First-principles data

When substitutional Nb on the B site (Nb_B) in freestanding monolayer h-BN is calculated with r2SCAN+rVV10 (remark: depends on the cell's size; a lower bound, as the guest's own compounds aren't counted; not checked against measurements), the formation energy of the neutral defect under B-rich conditions, with μ_Nb referenced to bcc Nb is 6.05 eV and the formation energy of the neutral defect under N-rich conditions, with μ_Nb referenced to bcc Nb is 3.36 eV.
When Re on Pt's site in free-standing monolayer 1T-PtSe2 is calculated with r2SCAN+rVV10 (remark: a lower bound, as the guest's own compounds aren't counted; not checked against measurements), the formation energy of the neutral defect (Pt-rich, Re from hcp Re) is 1.35 eV and the formation energy of the neutral defect (Se-rich, Re from hcp Re) is 0.29 eV.
When Nb-for-Mo substitution in a freestanding 2H-phase MoSe<sub>2</sub> monolayer is calculated with r2SCAN+rVV10 (remark: not checked against measurements), the neutral formation energy from bcc Nb and bcc Mo is -0.48 eV.
We ran rev-vdW-DF2 on interstitial Cr inside the layer in free-standing monolayer 2H-MoTe2 (remark: its spin or shape changed in this method; not checked against measurements) and found that its E<sub>f</sub>(q = 0), μ_Cr = μ(bcc Cr) is 1.58 eV.
When C on S's site in free-standing monolayer SnS (puckered) is calculated with rev-vdW-DF2 (remark: a lower bound, as the guest's own compounds aren't counted; not checked against measurements), the neutral formation energy, Sn-rich, with C from graphite is 3.71 eV and the neutral formation energy, S-rich, with C from graphite is 4.54 eV.
When Se-site O in free-standing 1T-HfSe<sub>2</sub> single layer is calculated with rev-vdW-DF2 (remark: a lower bound, as the guest's own compounds aren't counted; not checked against measurements), the neutral defect formation energy (Hf-rich, O from O<sub>2</sub> gas) is -4.89 eV and the neutral defect formation energy (Se-rich, O from O<sub>2</sub> gas) is -2.98 eV.
We ran HSE06 on Pt replacing one Pd atom in isolated 1L pentagonal PdSe<sub>2</sub> (remark: a hybrid suits the metal reservoir poorly; a lower bound, as the guest's own compounds aren't counted; not checked against measurements) and found that its formation energy of the neutral defect under Se-rich conditions, with μ_Pt referenced to fcc Pt is -1.36 eV and its formation energy of the neutral defect under Pd-rich conditions, with μ_Pt referenced to fcc Pt is -0.05 eV.
We ran HSE06 on substitutional S at the W site in a freestanding 2H-WS<sub>2</sub> monolayer under a tensile biaxial strain of 4% (remark: not checked against measurements) and found that its formation energy when neutral (from α-S and bcc W) is 5.66 eV, its formation energy of the neutral defect under W-rich conditions is 6.95 eV and its formation energy of the neutral defect under S-rich conditions is 3.08 eV.
We ran r2SCAN+rVV10 on an adatom of O on free-standing monolayer MoS2 (2H) under 2% biaxial compression (remark: not checked against measurements) and found that its defect formation energy in the neutral charge state, with the chemical potential set by O<sub>2</sub> gas is -0.54 eV.
We ran HSE06 on S-site P in free-standing 1T-ZrS<sub>2</sub> single layer (remark: not checked against measurements) and found that its formation energy when neutral (from black P and α-S) is 3.05 eV.
When P adatom on free-standing monolayer black phosphorus is calculated with HSE06 (remark: not checked against measurements), the formation energy when neutral (from black P) is 1.71 eV and the formation energy when neutral (with P from the monolayer itself) is 1.71 eV.
We ran HSE06 on substrate-free 1L 2H-WSe<sub>2</sub> with one Na adatom (remark: depends on the cell's size; not checked against measurements) and found that its E<sub>f</sub>(q = 0), μ_Na = μ(bcc Na) is 0.51 eV.
When Si on Mo's site in free-standing monolayer MoSi2N4 is calculated with r2SCAN+rVV10 (remark: not checked against measurements), the formation energy when neutral (from diamond-structure Si and bcc Mo) is 4.37 eV.
We ran rev-vdW-DF2 on Ag substitutional at the Sn site of freestanding single-layer SnO (remark: a lower bound, as the guest's own compounds aren't counted; not checked against measurements) and found that its formation energy of the neutral defect under Sn-rich conditions, with μ_Ag referenced to fcc Ag is 3.16 eV and its formation energy of the neutral defect under O-rich conditions, with μ_Ag referenced to fcc Ag is 0.54 eV.
We ran rev-vdW-DF2 on Rh replacing one Pd atom in isolated 1L pentagonal PdS<sub>2</sub> (remark: not checked against measurements) and found that its formation energy when neutral (from fcc Rh and fcc Pd) is 0.61 eV.
We ran rev-vdW-DF2 on Sn substitutional at the Ga site of freestanding single-layer GaSe (remark: a lower bound, as the guest's own compounds aren't counted; not checked against measurements) and found that its zero-charge defect formation energy, gallium-rich growth conditions, α phase of tin as reference is 1.52 eV and its zero-charge defect formation energy, selenium-rich growth conditions, α phase of tin as reference is 0.47 eV.
When Zr-site Hf in free-standing 1T-ZrSe<sub>2</sub> single layer is calculated with r2SCAN+rVV10 (remark: a lower bound, as the guest's own compounds aren't counted; not checked against measurements), the formation energy of the neutral defect (Zr-rich, Hf from hcp Hf) is 0.09 eV and the formation energy of the neutral defect (Se-rich, Hf from hcp Hf) is -4.40 eV.
We ran r2SCAN+rVV10 on a single yttrium atom adsorbed on a suspended InSe monolayer (remark: the same atoms are lower as another defect; not checked against measurements) and found that its q = 0 formation energy w.r.t. hcp Y is 0.78 eV.
When Re on Mo's site in free-standing monolayer MoSSe (Janus 2H) is calculated with rev-vdW-DF2 (remark: not checked against measurements), the neutral defect formation energy referenced to hcp Re and bcc Mo is 1.86 eV.
We ran HSE06 on substitutional C on the Se site of freestanding single-layer Janus WSSe (2H phase) (remark: not checked against measurements) and found that its formation energy when neutral (from graphite and solid Se) is 3.26 eV.